First-principles data

amorphous InGaZnO4 (cooled at 3 K/ps), Zn atom (neighbours O at 2.01, 2.01, 2.05 and 2.12 Å; nearest metal Ga at 2.68 Å; 2.0 Å from the defect) at an O vacancy (charge +1; the missing O was bonded to 2 Ga and 1 Zn; nearest metals Ga at 1.8 Å, Zn at 2.0 Å, Ga at 2.6 Å, Ga at 3.0 Å and Zn at 3.5 Å) by LAK on r²SCAN geometries (remark: a learned potential made the glass; this form is never the stable one in HSE06) -> net s spin on the atom (in its PAW sphere) 0.007 electrons, net p spin on the atom (in its PAW sphere) 0.011 electrons, net d spin on the atom (in its PAW sphere) 0.007 electrons